Computed values

HSE06 on r2SCAN geometries gives an O atom (bonded to 3 In and 1 Ga; 2.39 Å from the defect) at an O vacancy (charge +2; the missing O was bonded to 3 In and 1 Ga; nearest metals Ga at 2.1 Å, In at 2.3 Å, In at 2.6 Å, In at 2.6 Å and Ga at 3.3 Å) in low-density a-InGaZnO4 model with ρ = 5.53 g·cm⁻³ (remark: such values missed their lab check; a learned potential made the glass; includes a lasting rearrangement of the glass) a quadrupole coupling C_Q of ¹⁷O of 1.02 MHz. DFT (r2SCAN) gives an O atom (neighbours Ga at 1.83 Å (which has 3 O), Zn at 2.10 Å (4 O), Ga at 2.11 Å (5 O), Zn at 2.11 Å (4 O); 3.21 Å from the defect) at an O vacancy (charge +1; the missing O was bonded to 3 Ga; nearest metals Ga at 1.5 Å, Ga at 2.0 Å, Ga at 2.9 Å, Zn at 3.4 Å and Ga at 3.5 Å) in amorphous Ga-Zn oxide (Ga:Zn = 2:1) (remark: not checked against measurements; a learned potential made the glass; this form is never the stable one in HSE06) an isotropic ¹⁷O hyperfine coupling of -36.4 MHz, a principal ¹⁷O hyperfine value (smallest in size) of -17.2 MHz, a principal ¹⁷O hyperfine value (middle in size) of -17.4 MHz and a principal ¹⁷O hyperfine value (largest in size) of -74.8 MHz.